Computed values

When an O atom (bonded to 2 In and 2 Zn; 3.08 Å from the defect) at an O vacancy with one H 3.4 Å away (charge -1; as H on metal; the missing O was bonded to 2 Ga and 2 Zn; the metals nearest to the vacant site are Zn at 1.3 Å, Zn at 1.6 Å, Ga at 2.3 Å, In at 2.8 Å and Ga at 3.2 Å) in InGaZnO4 (amorphous, quench rate = 3 K/ps) is calculated with r2SCAN (remark: not checked against measurements; a learned potential made the glass; it may ionize in a larger cell; metals trap two of the electrons, and in HSE06 such forms are almost never as stable as charge +1; without the cell's charged background, about 0.2 eV higher per unit of positive charge; with the core hole its sign may differ), the O 1s binding energy shift without final-state effects, relative to the O average in the defect-free film is 0.04 eV and the initial-state contribution to the O 1s binding energy shift, referenced to the same atom with no defect present is -0.26 eV. When an added Ta atom in TiN (titanium mononitride) in Fm-3m (on a Ti site, having kicked out the Ti atom) is calculated with r2SCAN, the QTAIM atomic charge q(Ta) is 2.06 e, the local magnetic moment on Ta is 0 Bohr magnetons, the Ω_rel is 23.5 Å³ and the d_min(Ta-N) is 2.15 Å. When an O atom (bonded to 5 Zn; 2.91 Å from the defect) at interstitial H (charge +1; as a hydroxyl; nearest metals Zn at 2.4 Å, Zn at 2.5 Å, Zn at 2.5 Å, Zn at 2.6 Å and Zn at 2.8 Å) in amorphous GaZnO_x (Ga/Zn = 1/5) is calculated with r2SCAN (remark: not checked against measurements; a learned potential made the glass; includes a lasting rearrangement of the glass; without the cell's charged background, about 0.2 eV higher per unit of positive charge; with the core hole its sign may differ), the O 1s binding energy shift without final-state effects, relative to the O average in the defect-free film is 0.12 eV and the initial-state contribution to the O 1s binding energy shift, referenced to the same atom with no defect present is 0.40 eV. We ran ωB97X-D3(BJ) on gaseous CoCp(CO)(thf)⁺ (doublet, cation of: carbonyl(cyclopentadienyl)(tetrahydrofuran)cobalt) and found that its Hirshfeld spin population of the CO ligand is -0.01 and its Hirshfeld spin population on the tetrahydrofuran ligand is 0.03. When an O atom (bonded to 1 In, 1 Ga and 2 Zn; 2.60 Å from the defect) at interstitial H (charge +1; as a hydroxyl; nearest metals In at 2.4 Å, In at 2.4 Å, Ga at 2.4 Å, Zn at 2.6 Å and Zn at 3.2 Å) in amorphous mixed oxide of indium, gallium and zinc in the atomic proportions 3:1:2 is calculated with LAK on r²SCAN geometries (remark: such values missed their lab check; a learned potential made the glass), the ¹⁷O quadrupole coupling constant (C_Q) is -4.14 MHz. We ran PBE0-D3(BJ)//ωB97X-D3(BJ) on the gas-phase protolysis Ni(CH2CHCH2)Cp + PH3 → Ni(CH2CHCH2)(PH2) + CpH (remark: the same calculation in ωB97M-V missed its lab check on transition metals' reaction enthalpies) and found that its molar reaction enthalpy Δ_rH at T = 298 K is 125.4 kJ/mol. When a Co(Si) center in zinc-blende GeSi in F-43m (ordered cell, neutral defect with 1 unpaired spin) is calculated with r²SCAN + T-matrix and Boltzmann transport (remark: this method missed its lab check; leaves out scattering by the defect's spin or reorientation; rough, as its electronic state depends on the k-points; the real, disordered material conducts heat much less well), the phonon thermal conductivity at 300 K and a defect density of 1 × 10¹⁷ cm⁻³ is 125 W m-1 K-1, the 300 K lattice thermal conductivity at a defect density of 1E18 cm-3 is 111 W m-1 K-1, the κ_lat(300 K) at a defect concentration of 1×10¹⁹ cm⁻³ is 74.3 W m-1 K-1 and the lattice contribution to the thermal conductivity at 300 K with 1 × 10²⁰ defects per cm³ is 30.2 W m-1 K-1. When an O atom (neighbours Ga at 1.88 Å (which has 5 O), In at 2.06 Å (6 O), In at 2.17 Å (6 O); 3.12 Å from the defect) at an O vacancy (charge 0; the missing O was bonded to 3 Ga; nearest metals Ga at 1.5 Å, Ga at 1.5 Å, Ga at 2.4 Å, Ga at 3.0 Å and Ga at 3.0 Å) in amorphous InGaO_x (In/Ga = 1/2) is calculated with r²SCAN with a full core hole (remark: such values missed their lab check; a learned potential made the glass), the shift in the O K-edge absorption threshold with respect to the same atom without the defect is -0.67 eV and the defect-induced shift of the same atom's O K-edge absorption centroid is 0.41 eV. When the reaction Ca* + 2 HCl(g) + NH3(g) → Ca vacancy holding 2 H + CaCl2(NH3)(g) at a top Ca atom (originally bonded to 5 O) on bare CaO(100) (1.37 nm² cell) is calculated with ωB97M-V//r²SCAN+rVV10 (remark: not checked against measurements), the energy change of the overall reaction per etched atom is -0.87 eV. We ran r²SCAN+rVV10 on Ca-substituted wurtzite GaN, 18.8% on cation sites, with 6.25% of N sites vacant to compensate (cell and ions relaxed to zero stress, single Ga39Ca9N45 SQS cell) (remark: not checked against measurements) and found that its static k value perpendicular to the c-axis at fixed strain is 11.19 and its static k value along c at fixed strain is 12.45. When the Cl_O defect in a-In-Zn-O (In/Zn = 5/1) (in place of an O atom that had three In neighbors at 2.10, 2.11 and 2.15 Å, Fermi level at the bottom of the conduction band, with 1/2 Cl2 and 1/2 O2 as references) is calculated with HISS (remark: a learned potential made the glass; not checked against measurements; one site in one model; may include the glass's own relaxation; includes a lasting rearrangement of the glass), the formation energy in charge state +1 is 1.20 eV. We ran a mean-field microkinetic model on optB88-vdW//rev-vdW-DF2 (worse than guessing on published processes) on thermal atomic layer deposition of Ti5Si3 on the Si/Ti-terminated Ti5Si3(0001) surface using Ti(CH3CH(CH3)O)_4 followed by Si2H6 (doses: 10 Pa for 2 s then 100 Pa for 10 s, with 5 s purges) (remark: this model missed its lab check; the model has no sink for the precursor's carbon, so any that stays limits growth; no growth of Ti5Si3, with solid TiO favoured; that may be false, as this functional puts deposition too far uphill) and found that its net growth per cycle (GPC) of Si at 100 °C is 0.00 atoms/nm² and its net growth per cycle (GPC) of Ti at 100 °C is 0.00 atoms/nm².